compound & system & theory & remark & result \\
\hline
interstitial H in a stack of monoclinic HfO2(010) between TiN(001) electrodes with 3.7 more O per nm² & 2.7 Å inside the electrode from interface 1, 9.4×10¹³ per cm² & HSE06 & one site in one model; not checked against measurements & defect formation energy at the electrode Fermi level, referenced to H$_2$ molecules 2.31 eV \\
Cl on N's site in a stack of orthorhombic Hf0.5Zr0.5O2 between TiN(111) electrodes with 5.6 more O per nm² & 0.9 Å inside the electrode from interface 1, at a site bonded to 6 Ti, 6.3×10¹³ per cm² & HSE06 & one site in one model; run without spin; not checked against measurements & E$_{form}$ (E$_F$ = electrode Fermi level, μ referenced to molecular Cl$_2$ and N$_2$) 4.43 eV \\
interstitial O in a stack of amorphous HfO$_2$ sandwiched between W(110) electrodes, with an excess of 6.2 O per nm² & at interface 1, 8.5 Å from the electrode's outer plane, in amorphous HfO$_2$, 8.8×10¹³ per cm² & HSE06 & one site in one model; includes a wider rearrangement of the stack; a lone defect's would differ; only one void was searched; not checked against measurements & defect formation energy at the electrode Fermi level, referenced to O$_2$ molecules -3.52 eV \\
interstitial F in a stack of amorphous SiO2 between Mo(110) electrodes with 1.8 more O per nm² & 5.7 Å from the electrode's outer plane at interface 1, in the amorphous SiO2, 8.9×10¹³ per cm² & HSE06 & one site in one model; includes a wider rearrangement of the stack; only one void was searched; not checked against measurements & defect formation energy at the electrode Fermi level, referenced to F$_2$ molecules -4.19 eV \\
interstitial F in a stack of monoclinic ZrO2(010) between TiN(001) electrodes with 5.5 more O per nm² & 10.8 Å from the electrode's outer plane at interface 1, in the monoclinic ZrO2, 9.2×10¹³ per cm² & r²SCAN & one site in one model; only one void was searched; not checked against measurements & defect formation energy at the electrode Fermi level, referenced to F$_2$ molecules -2.33 eV \\
V_O in an Mo(110)/m-HfO$_2$(010)/Mo(110) stack & within the monoclinic HfO$_2$ layer, d = 4.0 Å from the electrode's outermost plane, interface 1, 4 Hf neighbours, 9.4×10¹³ cm^-2 & HSE06 & one site in one model; not checked against measurements & defect formation energy at the electrode Fermi level, referenced to O$_2$ molecules 6.33 eV; energy to transfer this site's O into an inner interstitial site of the electrode (negative if energetically favourable) 5.85 eV; reaction energy for moving this site's oxygen atom to the nearer interface (negative = exothermic) 1.92 eV \\
oxygen vacancy in TiN(001)/amorphous Al$_2$O$_3$/TiN(001) capacitor stack with 5.2 nm⁻² of additional oxygen & interface 2, 2.1 Å from the electrode's outermost plane, site bonded to 1 Al and 1 Ti, 8.6×10¹³ /cm² & r²SCAN & one site in one model; not checked against measurements & defect formation energy at the electrode Fermi level, referenced to O$_2$ molecules 5.15 eV; energy to transfer this site's O into an inner interstitial site of the electrode (negative if energetically favourable) 6.65 eV; E$_{scav}$(O), this site → pre-existing V_N in the electrode (negative = exothermic) 0.29 eV \\
Ta vacancy in a stack of monoclinic HfO2(001) between TaN(001) electrodes & topmost electrode plane facing the oxide at interface 1, 4 N + 1 O ligands, N$_s$ = 7.5×10¹³ cm⁻² & r²SCAN & one site in one model; includes another atom's leaving its site; includes a wider rearrangement of the stack; not checked against measurements & formation energy at the electrode's Fermi level (against bcc Ta) -0.50 eV \\